DFT results

We ran DFT-PBEsol on Ga₆P₂As₃Sb [#115] and found that its V/N is 22.7 A^3/atom.

When PdNi₂Ga [#123] (with the lattice vectors of PdNi₂Al) is calculated with DFT-r2SCAN, the net magnetic moment μ is 0.23 μB/atom.

Experimentally, SnSe2 (CdI2 type (C6), P-3m1) has a band gap of 1.0 eV (indirect). We ran DFT-HSE06 on SnSe2 [P21] and found that its calculated energy band gap is 1.90 eV.

We ran DFT-PBEsol on ScVO₄ (scandium vanadate) [#63] and found that its CBM effective mass is 1.07 m_e.